## trigonal ordered K0.5Rb0.5AlGeO4 [P3, trigonal]
revPBE+D3(BJ) results
remark: doubtful: the cell and its end members may not have kept one structure
excess enthalpy over a mechanical mixture of P63 RbAlGeO4 and P63 KAlGeO4: 1.475 meV/atom